Computed values

| Compound | Symmetry | System | Theory | Computed lowest direct bandgap [eV] |
|---|---|---|---|---|
| Al2NP | P3m1, #156 | (11-20) slab, thickness t = 3.5 Å | HSE06 | 3.696 |